First-principles data

| Formula | Space group | Functional | Remark | Result |
|---|---|---|---|---|
| Hf3SiC2 | No. 194 | r2SCAN | - | elastic constant (C11) 362 GPa; elastic constant (C12) 93.0 GPa; elastic constant (C13) 112 GPa; elastic constant (C33) 348 GPa; elastic constant (C44) 152 GPa |
| SnPtY2 | No. 11 | r2SCAN | - | elastic constant (C44) 59.0 GPa; elastic constant (C55) 37.4 GPa; elastic constant (C66) 57.5 GPa; elastic constant (C15) 13.5 GPa; elastic constant (C25) -4.1 GPa; elastic constant (C35) -6.6 GPa |
| CuYBaTe2S | No. 63 | r²SCAN+rVV10 | - | elastic constant (C11) 91.0 GPa; elastic constant (C12) 33.4 GPa; elastic constant (C13) 23.2 GPa; elastic constant (C22) 76.3 GPa; elastic constant (C23) 34.3 GPa; elastic constant (C33) 114 GPa |
| PtIrNi | No. 99 | r2SCAN | - | elastic constant (C11) 489 GPa; elastic constant (C12) 148 GPa; elastic constant (C13) 198 GPa; elastic constant (C33) 351 GPa; elastic constant (C44) 152 GPa; elastic constant (C66) 116 GPa |
| Ga5Zn3Ca4 | No. 6 | r2SCAN | - | elastic constant (C46) 0.3 GPa |
| PdNbTe5 | No. 62 | r²SCAN+rVV10 | - | elastic constant (C11) 115 GPa; elastic constant (C12) 38.4 GPa; elastic constant (C13) 25.2 GPa; elastic constant (C22) 101 GPa; elastic constant (C23) 17.2 GPa; elastic constant (C33) 27.3 GPa |
| PtRhBa | No. 74 | r2SCAN | - | elastic constant (C44) 55.5 GPa; elastic constant (C55) 57.3 GPa; elastic constant (C66) 39.5 GPa |
| InAg4 | No. 87 | r2SCAN | - | elastic constant (C11) 118 GPa; elastic constant (C12) 75.2 GPa; elastic constant (C13) 88.4 GPa; elastic constant (C33) 109 GPa; elastic constant (C44) 43.0 GPa; elastic constant (C66) 28.1 GPa |
| y-Y2Si2O7 | - | r2SCAN | - | elastic constant (C44) 71.1 GPa; elastic constant (C55) 60.3 GPa; elastic constant (C66) 99.6 GPa; elastic constant (C15) -0.3 GPa; elastic constant (C25) -18.5 GPa; elastic constant (C35) 28.7 GPa |
| Y3Ni2Ge4 | C2/m | r2SCAN | - | elastic constant (C44) 54.9 GPa; elastic constant (C55) 49.8 GPa; elastic constant (C66) 82.9 GPa; elastic constant (C15) 2.1 GPa; elastic constant (C25) 9.1 GPa; elastic constant (C35) -12.8 GPa |
| C3H10CdCl2O2S | No. 33 | r²SCAN+rVV10 | - | elastic constant (C44) 6.6 GPa; elastic constant (C55) 6.7 GPa; elastic constant (C66) 6.1 GPa |
| CuSb2F12 | No. 2 | r²SCAN+rVV10 | - | elastic constant (C45) 2.4 GPa; elastic constant (C46) 1.7 GPa; elastic constant (C56) -4.2 GPa |
| Tb2OS2 | No. 14 | r2SCAN | - | elastic constant (C46) -1.1 GPa |
| CrP2S7 | No. 5 | r²SCAN+rVV10 | - | elastic constant (C11) 78.8 GPa; elastic constant (C12) 24.3 GPa; elastic constant (C13) 7.2 GPa; elastic constant (C22) 46.5 GPa; elastic constant (C23) 6.4 GPa; elastic constant (C33) 20.7 GPa |
| Sn3AgLa3 | No. 12 | r2SCAN | - | elastic constant (C11) 107 GPa; elastic constant (C12) 42.8 GPa; elastic constant (C13) 24.3 GPa; elastic constant (C22) 99.6 GPa; elastic constant (C23) 47.5 GPa; elastic constant (C33) 110 GPa |
| Zn3SnF8 | Cm | r2SCAN | elastically unstable | elastic constant (C46) 3.5 GPa |
| SnNbTi6 | No. 38 | r2SCAN | - | elastic constant (C44) 71.8 GPa; elastic constant (C55) 30.1 GPa; elastic constant (C66) 61.5 GPa |
| AuPt8Sr3 | No. 160 | r2SCAN | - | elastic constant (C11) 222 GPa; elastic constant (C12) 105 GPa; elastic constant (C13) 93.9 GPa; elastic constant (C33) 240 GPa; elastic constant (C44) 47.8 GPa; elastic constant (C14) -5.5 GPa |
| Mn2LiNa3O6 | No. 12 | r²SCAN+U | - | elastic constant (C11) 266 GPa; elastic constant (C12) 65.8 GPa; elastic constant (C13) 46.9 GPa; elastic constant (C22) 267 GPa; elastic constant (C23) 48.8 GPa; elastic constant (C33) 234 GPa |
| ZnNi4V | No. 12 | r2SCAN | - | elastic constant (C46) -34.6 GPa |
| Ti(TeO3)2 | P21/c | r2SCAN | - | elastic constant (C11) 92.8 GPa; elastic constant (C12) 32.2 GPa; elastic constant (C13) 18.6 GPa; elastic constant (C22) 91.8 GPa; elastic constant (C23) 46.3 GPa; elastic constant (C33) 49.5 GPa |
| Sn6Se5S | No. 12 | r²SCAN+rVV10 | - | elastic constant (C44) 50.5 GPa; elastic constant (C55) 50.9 GPa; elastic constant (C66) 34.7 GPa; elastic constant (C15) -22.7 GPa; elastic constant (C25) 22.7 GPa; elastic constant (C35) -0.2 GPa |
| Ga7ScN8 | No. 8 | r2SCAN | - | elastic constant (C11) 336 GPa; elastic constant (C12) 110 GPa; elastic constant (C13) 109 GPa; elastic constant (C22) 322 GPa; elastic constant (C23) 131 GPa; elastic constant (C33) 326 GPa |
| Cs3As | P63cm | r²SCAN+rVV10 | - | elastic constant (C11) 20.1 GPa; elastic constant (C12) 7.0 GPa; elastic constant (C13) 5.4 GPa; elastic constant (C33) 26.0 GPa; elastic constant (C44) 3.6 GPa |